Compound  Symmetry  Functional  Volume per atom [Å³ per atom]
VIrGe  No. 216  r2SCAN  16